First-principles data

Si(100)-(2×1):H with one H bonded to each Si of every dimer, band of the bend of CH bonded to two C and Ru (the 2nd highest in wavenumber of 6 such; one mode per cell) at the reacting site after the step Si-H* + RuCp2 → Si-Ru(C5H5)* + CpH, 1.2 nm² cell
functional: DFT-PBEsol
remark: not checked against measurements; the product may have lower forms
infrared intensity (per cell, field normal to the surface): 0.0 km/mol

hydroxylated (0001) surface of α-Al₂O₃ at a bridging OH coverage of 15.3 nm⁻², band of the antisymmetric Mo-F stretch of F bonded to Mo (mixed with the Mo-O stretch of OH bonded to Mo; bend of OH bonded to two Al; the higher in wavenumber of 2 such; one mode per cell) at the reacting site after the step O-MoF5* + H2O → O-MoF4(OH)* + HF (earlier: MoF6 binds at O-H and loses F as HF), 1.4 nm² cell
functional: r²SCAN+rVV10
remark: not checked against measurements; the product may have lower forms; less sure, as it couples to atoms that were held
infrared intensity (per cell, field normal to the surface): 14 km/mol

amorphous SiO₂ slab bearing 4.1 OH per square nanometer of surface, band of the scissor of CH2 bonded to C and N (mixed with the antisymmetric deformation of CH3 bonded to N; antisymmetric deformation of CH3 bonded to C; the lower in wavenumber of 2 such; one mode per cell) at the reacting site after the step O-H* + Hf(NEtMe)4 → O-Hf(NEtMe)3* + HNEtMe, 1.5 nm² cell
functional: r²SCAN+rVV10
remark: not checked against measurements; one small patch, and a learned potential made the glass; the product may have lower forms
infrared intensity (per cell, field normal to the surface): 1.8 km/mol

hydroxylated m-HfO₂(-111) with 2.3 terminal and 2.3 bridging OH groups per nm², band of the bend of OH bonded to Hf (mixed with the torsion of OH bonded to Hf; the higher in wavenumber of 2 such; one mode per cell) at the reacting site after the step Mo(CO)6 → Mo(CO)5* + CO, 1.3 nm² cell
functional: r²SCAN+rVV10
remark: not checked against measurements; the product may have lower forms
infrared intensity (per cell, field normal to the surface): 13 km/mol